{"formula": "[Ru(HO2)(OH)(H2O)4]²⁺(aq)", "case": "octahedral, triplet, ligand bound by 1 O, protonated at O; ligand, in any protonation state: peroxide", "xc": "ωB97M-V/SMD//B3LYP-D4 with no outer waters", "ε_HOMO [eV]": -10.333, "energy of the lowest unoccupied molecular orbital (which may be diffuse) [eV]": -2.096, "Gibbs energy of solvation in a continuum solvent [kJ/mol]": -974.3, "dipole moment μ about the centre of mass [D]": 7.85}
{"formula": "GaN (0001) face bearing H2O on one in four first-layer Ga atoms and OH on all the others, once it has adsorbed 7.6 HF/nm²", "case": "reaction HF(g) → HF(surface, split or whole), cell area 1.05 nm²", "xc": "r2SCAN+rVV10", "remark": "not checked against measurements; a rebuilt layer, which a real surface needn't reach; the polar slab has an unscreened field; the starting surface has a lower form", "mean energy change of the reaction on going from zero to this coverage [eV]": -1.09, "mean reaction energy between 5.7 nm⁻² and this coverage [eV]": -1.09}
{"formula": "isolated He atom on a freestanding graphene monolayer with a single C vacancy defect", "case": "saddle-point configuration for penetration", "xc": "r2SCAN+rVV10", "guest harmonic frequency ω (highest mode, sheet held rigid) [cm^-1]": 1493, "2nd largest harmonic wavenumber from the guest-only partial Hessian (sheet frozen) [cm^-1]": 781, "frozen-sheet imaginary wave number ν̃‡ along the reaction coordinate [cm^-1]": 323}
{"formula": "amorphous InGaZnO4 of low density (4.75 g/cm³)", "case": "O atom (bonded to 1 In and 3 Zn; 3.19 Å from the defect) at an O vacancy holding one H (charge -1; as H on metal; the missing O was bonded to 2 In and 1 Ga; nearest metals Ga at 1.9 Å, In at 2.0 Å, In at 2.2 Å, Zn at 3.3 Å and Zn at 3.4 Å)", "xc": "HSE06 on r2SCAN geometries", "remark": "such values missed their lab check; a learned potential made the glass; the structure isn't a minimum in HSE06; metals trap two of the electrons, and in HSE06 such forms are almost never as stable as charge +1", "¹⁷O C_Q [MHz]": 3.03}
{"formula": "Cl on O's site in a stack of amorphous HfO2 between Ti3AlC(001) electrodes", "case": "1.9 Å from the electrode's outer plane at interface 1, at a site bonded to 1 Al + 2 Hf, 7.2×10¹³ per cm²", "xc": "HSE", "remark": "one site in one model; includes a wider rearrangement of the stack; run without spin; not checked against measurements", "defect formation energy at the electrode Fermi level, referenced to Cl2 and O2 molecules [eV]": 4.16}
{"formula": "atomic fluorine adsorbate on unpassivated ZrN(100)", "case": "coverage of 0.73 nm⁻²", "xc": "vdW-DF2", "shortest adsorbate–surface F–Zr distance [angstrom]": 2.00}
{"formula": "amorphous indium zinc oxide with an atomic In:Zn ratio of 1:3", "case": "Zn atom (bonded to 5 O; 3.21 Å from the defect) at an O vacancy holding two H (charge 0; as two H on metals; the missing O was bonded to 1 In and 3 Zn; nearest metals Zn at 1.9 Å, Zn at 2.1 Å, Zn at 2.2 Å, In at 2.3 Å and Zn at 3.0 Å)", "xc": "r²SCAN", "remark": "such values missed their lab check; a learned potential made the glass", "nuclear quadrupole coupling constant C_Q of ⁶⁷Zn [MHz]": 21.0, "asymmetry parameter η of the electric field gradient tensor": 0.56}
{"formula": "pristine TiN(100)", "case": "C atom (bonded to 3 H and C) of intact adsorbed BuNH2, surface coverage 0.86 nm⁻²", "xc": "r2SCAN on r2SCAN+rVV10 geometries", "remark": "the hole is probably overscreened in this small cell", "atoms-in-molecules (AIM) charge on C with the core vacancy present and its charge counted [e]": -1.17, "Bader electron gain ΔN of the adsorbate in response to core ionization (overestimates the transferred charge)": 0.60}
{"formula": "gaseous AlMe(NSi2H6)", "case": "name: (disilylamido)(methyl)aluminium", "xc": "ωB97M-V//ωB97X-D3(BJ)", "remark": "not checked against measurements", "adiabatic electron affinity [eV]": 1.52}
{"formula": "the gas-phase ion-pair formation e⁻ + OsOF2 → OsOF⁺ + F⁻ + e⁻", "xc": "PBE0-D3(BJ)//ωB97X-D3(BJ)", "remark": "not checked against measurements; a ground state's spin is unsure", "thermochemical threshold at 0 K [eV]": 11.07}
{"formula": "TaN", "sg": "P-6m2", "case": "randomly placed Cl atoms on N sites, 11.8 per 100 lattice sites, or 24% of the N sites", "xc": "GGA-PBEsol", "remark": "the lattice partly rebuilt itself on relaxing; a cell changed shape, which a film might not allow; not fully relaxed", "N(EF) [states/(eV atom)]": 0.35}
{"formula": "the gas-phase dissociative ionization e⁻ + MnBr(CO)4 → Mn(CO)4⁺ + Br + 2 e⁻", "xc": "PBE0-D3(BJ)//ωB97X-D3(BJ)", "remark": "not checked against measurements; a ground state's spin is unsure", "thermochemical threshold at 0 K [eV]": 10.30}
{"formula": "SiHCl3 adsorbed on Mo(111)", "xc": "rev-vdW-DF2", "remark": "this method missed its lab check on binding energies; some starts fell apart, so it may be short-lived", "free energy of adsorption with harmonic vibrational contributions at 200 °C and 10 Pa [eV]": 0.44, "free energy of adsorption with harmonic vibrational contributions at 300 °C and 10 Pa [eV]": 0.67, "free energy of adsorption with harmonic vibrational contributions at 400 °C and 10 Pa [eV]": 0.90}
{"formula": "clean (0001) surface of ruthenium", "case": "C atom (in CH2; bonded to 2 H, and to 3 Ru of the surface) of the adsorbed product of the step Me* → CH2* + H* (earlier: Me is adsorbed alone), surface coverage 0.99 nm⁻²", "xc": "RPBE ΔSCF on r2SCAN+rVV10 geometries", "remark": "not checked against measurements; the product may have lower forms", "EB(C 1s) + Φ(adsorbate-free surface) − EB(C 1s of C bonded to 4 H in gas-phase CH4) [eV]": -2.37}
{"formula": "zirconium dioxide (ZrO2)", "sg": "P4_2/nmc", "case": "B atom occupying a Zr lattice site (B_Zr)", "xc": "HSE", "remark": "a further charge may be stable; not checked against measurements", "highest thermodynamically stable charge state [e]": 3, "q_min (lowest stable charge state) [e]": -1}
{"formula": "a (110) superlattice of rutile TiO2 and GeO2", "case": "1 and 1 cation planes in turn, stress-free, space group Pmm2, the ideal rutile cell's axes a ≤ b, single domain at 0 K and fixed strain", "xc": "GGA-PBEsol", "remark": "the same calculation in r2SCAN+rVV10 missed its lab check; functionals disagree on whether it's polar; the cell is polar, so this may be a frozen ferroelectric's response; undoped rutile TiO2 comes out much too soft", "lowest principal static dielectric constant": 30.7, "intermediate principal static dielectric constant": 54.1, "maximum static dielectric eigenvalue ε_max": 113}